ordered Sc0.75Al0.25N (Pmmm) by LDA (remark: doubtful: it includes the strain energy of another functional's geometry) => formation energy -2.30 eV/atom
ordered Hf0.5Zr0.25Ti0.25S2 (P-42m) by PBE (remark: doubtful: it includes the strain energy of another functional's geometry) => formation energy -1.24 eV/atom
ordered CuIn0.5Al0.5O2 (P-3m1) by PBE => formation energy -1.48 eV/atom
GePtRuSi (P21) by PET-OMat-S (machine-learned potential) => formation energy -0.40 eV/atom
titanium gold carbide Ti3AuC (Pm-3m) by PBE => formation energy -0.66 eV/atom
vanadium sulfide VS2 (P42/mnm) by AM05 (remark: doubtful: it includes the strain energy of another functional's geometry) => formation energy -0.82 eV/atom
hafnium tin selenide HfSnSe4 (P2/m) by LDA (remark: doubtful: it includes the strain energy of another functional's geometry) => formation energy -0.81 eV/atom
lithium bismuth tin oxide LiBiSn2O6 (R3) by SevenNet-0 (machine-learned potential) => formation energy -1.59 eV/atom
In2NSb (P3m1) by PBE => formation energy 0.33 eV/atom
ordered Zr0.5Ti0.5PdSi2 (Pm) by LDA (remark: doubtful: it includes the strain energy of another functional's geometry) => formation energy -0.58 eV/atom
scandium vanadium telluride ScVTe4 (P-6m2) by vdW-DF-cx (remark: doubtful: it includes the strain energy of another functional's geometry) => formation energy -0.53 eV/atom
hafnium titanium tantalum nitride HfTiTaN3 (P-3m1), 33% unlike-species pairs, P-3m1 ordering by optB88-vdW (remark: doubtful: it includes the strain energy of another functional's geometry) => formation energy -1.63 eV/atom
copper zinc oxide CuZnO2 (P3m1) by PBE (remark: doubtful: it includes the strain energy of another functional's geometry) => formation energy -0.89 eV/atom
strontium lead tin oxide SrPbSn2O6 (P4/mmm) by LDA => formation energy -2.18 eV/atom
ReS3SnTe (P3m1) by PBE+D3(BJ) => formation energy -0.20 eV/atom
ordered Hg0.5Zn0.5Se0.5Te0.5 (R3m) by LDA => formation energy -0.29 eV/atom